compound & space group & case & functional & remark & result \\
\hline
hydroxylated α-Al₂O₃(0001) with a bridging OH density of 15.3 nm⁻² & - & band of the O-H stretch of OH bonded to two Al (the higher in wavenumber of 2 such; 2 modes per cell) at the reacting site before the step O-H* + Hf(OMe)4 → O-Hf(OMe)3* + MeOH, 1.4 nm² cell & rev-vdW-DF2 & not checked against measurements & infrared intensity I⊥ (per cell, field perpendicular to the surface plane) 20 km/mol \\
Ni(111) + 6.4 Cl/nm² (adsorbed on the bare surface) & - & reaction HCl(g) → Cl(surface) + 1/2 H2(g), 0.62 nm² cell & r2SCAN+rVV10 & this method missed its lab check & integral reaction energy at this coverage, averaged from zero coverage -1.60 eV \\
dissociation of NbOF₃ into NbOF₂ and F in the gas phase & - & - & ωB97M-V//ωB97X-D3(BJ) & not checked against measurements & ΔE_diss(0 K) 6.18 eV \\
amorphous In-Zn oxide (In:Zn = 1:3) & - & In atom (neighbours O at 2.07, 2.11, 2.18 and 2.21 Å; nearest metal Zn at 3.12 Å; 1.87 Å from the defect) with the most spin in its sphere at an O vacancy (charge +1; the missing O was bonded to 1 In and 3 Zn; nearest metals In at 1.9 Å, Zn at 2.2 Å, Zn at 2.5 Å, Zn at 2.5 Å and In at 3.3 Å) & HSE06 on r2SCAN geometries & not checked against measurements; a learned potential made the glass; it may ionize in a larger cell; this method's Ga and In couplings were 30 to 70% too small in two measured radicals; the isotropic part lacks core polarization; this form is never the stable one in HSE06 & isotropic hyperfine interaction with the indium-115 nucleus 3381 MHz; smallest-magnitude principal value of the ¹¹⁵In hyperfine tensor 3310 MHz; principal hyperfine parameter Aii of ¹¹⁵In (second largest in magnitude) 3314 MHz; ¹¹⁵In A-tensor principal value (largest by absolute value) 3520 MHz \\
InPdLu & P6̄2m, No. 189 & r2SCAN structure & LAK + Boltzmann transport with a constant relaxation time & the same calculation in r2SCAN missed its lab check on Hall coefficients for a constant mean free path; the mean Hall coefficient's sign depends on the scattering that is assumed; so anisotropic that a polycrystal's value can lie far from the mean & low-field ordinary Hall constant at 295 K for a field applied along the a direction (positive if hole-like) 1.18 ×10⁻¹⁰ m³/C; low-field ordinary Hall coefficient RH at 295 K for B ∥ c 5.82 ×10⁻¹⁰ m³/C; ordinary RH at 295 K (low-field limit, directional average, negative if electron-like) 2.73 ×10⁻¹⁰ m³/C \\
clean Ru(0001) surface & - & reaction benzotriazole → C6H5N3* (with its ring open), 1.01 nm² cell, gas at 10 Pa & transition-state theory on optB88-vdW//r2SCAN+rVV10 & r2SCAN+rVV10 missed its lab check on sticking probabilities & Arrhenius parameter Ea for the rate constant from the adsorbed state at 250 °C 0.09 eV; log10 of the rate constant from the adsorbed state in s⁻¹ at 250 °C 12.5; log10 of the reverse rate constant in s⁻¹ at 250 °C -0.1; log10 of the probability of reaction per gas-surface collision at 250 °C 0.0 \\
a-InGaO (In:Ga = 1:1) & - & O atom (bonded to 2 In and 1 Ga; to 3 In and 1 Ga without the defect; 2.87 Å from the defect) at an O vacancy holding one H (charge -1; as H on metal; the missing O was bonded to 1 In and 2 Ga; nearest metals In at 1.5 Å, Ga at 1.7 Å, Ga at 2.7 Å, Ga at 3.5 Å and In at 3.7 Å) & r²SCAN & such values missed their lab check; a learned potential made the glass; metals trap two of the electrons, and in HSE06 such forms are almost never as stable as charge +1 & oxygen-17 quadrupolar coupling C_Q 4.21 MHz; electric field gradient asymmetry parameter 0.67 \\
defect complex of an oxygen vacancy and an added nitrogen atom near the a-SiO₂/a-InGaZnO₄ heterointerface & - & 2.2 Å into the amorphous InGaZnO4 from interface 1 & r²SCAN & one site in one model; a lower structure may be missing; includes a wider rearrangement of the stack; not checked against measurements & passivation reaction energy referenced to N₂ molecules, with the Fermi level at mid-gap of amorphous InGaZnO₄ (negative = exothermic) 2.12 eV; reaction energy for passivating the defect with NH₃ and liberating 3/2 H₂, Fermi level at the middle of the amorphous InGaZnO₄ band gap (exothermic negative) 3.11 eV \\
glassy In₂O₃ & - & O atom (neighbours In at 1.99 Å (which has 5 O), In at 2.06 Å (6 O), In at 2.11 Å (6 O)), defect-free, quenched sample 3, 1 eV broadening, energy scale calibrated to ZnO's measured peak & r2SCAN with a full core hole & such values missed their lab check; a learned potential made the glass & oxygen K-edge XAS onset (0.25 Mb cross-section threshold) 531.60 eV; normalized first moment of the O K-edge XAS spectrum over 528–548 eV 538.54 eV; O K-edge XAS peak position (1st of 3 peaks) 533.2 eV; hν at the 2nd of 3 O K-edge absorption maxima 538.0 eV; hν at O K-edge XAS peak 3 of 3 545.7 eV \\
bare Si₀.₇₅Ge₀.₂₅(001)-2×1 surface, epitaxially strained to silicon (−1.0%) & - & reaction C (adatom) + Si (top layer) → C (top layer) + Si (adatom) (an adatom's exchange into the top layer), 2.36 nm² cell & r2SCAN+rVV10 & not checked against measurements; one random arrangement of the alloy & energy barrier 1.05 eV; barrier for the reverse reaction 1.18 eV \\
a-InGaZnO₄ (low density, 5.53 g/cc) & - & O atom (neighbours Ga at 1.87 Å (which has 4 O), Zn at 1.95 Å (3 O), Zn at 2.05 Å (4 O), In at 2.38 Å (6 O); 3.64 Å from the defect) at an O vacancy holding one H (charge -1; as H on metal; the missing O was bonded to 1 Ga and 2 Zn; nearest metals Ga at 1.8 Å, Zn at 2.1 Å, Zn at 2.6 Å, In at 2.9 Å and Ga at 3.1 Å) & HSE06 ΔSCF on r2SCAN geometries & not checked against measurements; a learned potential made the glass; the structure isn't a minimum in HSE06; it may ionize in a larger cell; metals trap two of the electrons, and in HSE06 such forms are almost never as stable as charge +1; includes a lasting rearrangement of the glass; without the cell's charged background, about 0.2 eV higher per unit of positive charge & ΔBE(O 1s) relative to the O mean in the defect-free film 0.42 eV \\
an isolated pair of neutral Ar and Ti atoms & - & lowest electronic state found, relative to the separate atoms & scalar-relativistic LDA & not checked against measurements & V(r = 1.8 Å) 2.943 eV; V(r = 2 Å) 1.103 eV; V(r = 2.2 Å) 0.280 eV; V(r = 2.4 Å) -0.028 eV; V(r = 2.6 Å) -0.119 eV; V(r = 2.8 Å) -0.131 eV \\